Calculated properties

Compound, System, Functional, Remark, Initial-state ΔBE(O 1s) vs. the O mean in the defect-free film [eV], Initial-state O 1s core-level binding energy shift relative to the same atom in the defect-free structure [eV]
"indium zinc oxide (amorphous, 1 In per 3 Zn)", "O atom (bonded to 2 In and 2 Zn; 2.87 Å from the defect) at an O vacancy (charge 0; the missing O was bonded to 2 In and 2 Zn; nearest metals In at 1.4 Å, Zn at 2.1 Å, In at 2.7 Å, Zn at 3.2 Å and Zn at 3.3 Å)", r²SCAN, not checked against measurements; a learned potential made the glass; includes a lasting rearrangement of the glass; with the core hole its sign may differ, 0.29, 0.26